Within r²SCAN ΔSCF, the metal atom (of those within 4 Å) whose 1s level changes most at an O vacancy (charge +2) in amorphous In-Ga-Zn-O (In:Ga:Zn = 1:2:1) (remark: not checked against measurements; a learned potential made the glass; some sites aren't minima in HSE06; some sites include a lasting rearrangement of the glass) is found to have a 1σ width of the Ga 2p core-level shift (CLS) distribution for the 16 sites where that species is Ga of 0.31 eV and a 1σ width of the In 3d core-level shift (CLS) distribution for the 6 sites where that species is In of 0.49 eV. The metal atom (of those within 4 Å) whose 1s level changes most at an O vacancy (charge +2) in amorphous In-Ga-Zn-O (In:Ga:Zn = 2:1:1) was studied in HSE06 ΔSCF on r²SCAN geometries (remark: not checked against measurements; a learned potential made the glass; most sites include a lasting rearrangement of the glass), where its 1σ width of the Ga 2p core-level shift (CLS) distribution for the 5 sites where that species is Ga equals 0.47 eV. The nearest metal to an H on metal at interstitial H (charge -1) in amorphous In-Ga-Zn-O (In:Ga:Zn = 2:1:2) was studied in LAK ΔSCF on r²SCAN geometries (remark: not checked against measurements; a learned potential made the glass; some sites include a lasting rearrangement of the glass; most sites probably have a lower form), where its 1σ width of the Ga 2p core-level shift (CLS) distribution for the 5 sites where that species is Ga equals 0.17 eV and its 1σ width of the Zn 2p core-level shift (CLS) distribution for the 16 sites where that species is Zn equals 0.34 eV.